Simulation summary

Task: estimate the DFT (PBE) result for a (11-20)-oriented WC-type niobium(III) nitride surface (d<sub>slab</sub> = 5.9 Å).
Answer: mean NN distance 2.115 angstrom, film thickness t from the outermost nuclear positions 4.224 angstrom and shortest interatomic distance d<sub>min</sub> 2.055 angstrom